Simulation summary

fcc-Ir(111)/hcp-Re(0001)/fcc-Ir(111) with a 4-atomic-layer Re film, listed from the bottom up, strained by up to 1%, close-packed rows parallel, the two leads aligned by r²SCAN (remark: an idealized interface) => net Bader charge per unit area of the lower Ir -4.0 e/nm², net Bader charge of the Re normalized to interface area 7.9 e/nm², net Bader charge per unit area of the upper Ir -4.0 e/nm²
fcc Ir(111) / ~10 Å melt-quenched Ta2N / fcc Ir(111) junction, the lowest in energy of 3 small samples, listed from the bottom up, close-packed rows parallel, the two leads twinned by r²SCAN (remark: a learned potential made the glass) => net Bader charge per unit area of the lower Ir -7.0 e/nm², net sheet charge density of the Ta2N (Bader partitioning) 13.8 e/nm², net Bader charge per unit area of the upper Ir -6.8 e/nm²